Calculated properties

formula  case  theory  remark  result
substitutional Pt on one Al site 5.4 Å below the Al-terminated Al3Ti(110) surface  -  rev-vdW-DF2  -  vertical position of Pt above the clean surface's outermost atoms -5.37 Å; deviation of the platinum atom from the regular lattice position 0.02 Å; minimum Pt–Al interatomic distance 2.66 Å; minimum Pt–Ti interatomic distance 2.86 Å; atoms-in-molecules (AIM) charge of platinum -2.77 e; largest shift in a host atom's position 0.09 Å
one Pt atom filling a single Si vacancy 2.5 Å beneath the Ni/Si-terminated (111) facet of NiSi  axes chosen so that b < a < c  rev-vdW-DF2  -  vertical position of Pt above the clean surface's outermost atoms -2.17 Å; deviation of the platinum atom from the regular lattice position 0.31 Å; minimum Pt–Ni interatomic distance 2.54 Å; minimum Pt–Si interatomic distance 2.57 Å; atoms-in-molecules (AIM) charge of platinum -0.75 e; largest shift in a host atom's position 0.79 Å
single Pt dopant replacing a host atom 4.7 Å under the Al(111) surface  -  rev-vdW-DF2  run without spin, though it may be magnetic  vertical position of Pt above the clean surface's outermost atoms -4.85 Å; deviation of the platinum atom from the regular lattice position 0.15 Å; minimum Pt–Al interatomic distance 2.78 Å; atoms-in-molecules (AIM) charge of platinum -2.69 e; largest shift in a host atom's position 0.21 Å
Pt in place of one W atom 5.1 Å below the Si-terminated tetragonal WSi2(112) surface  -  rev-vdW-DF2  -  vertical position of Pt above the clean surface's outermost atoms -5.08 Å; deviation of the platinum atom from the regular lattice position 0.03 Å; minimum Pt–Si interatomic distance 2.64 Å; minimum Pt–W interatomic distance 3.17 Å; atoms-in-molecules (AIM) charge of platinum -1.06 e; largest shift in a host atom's position 0.17 Å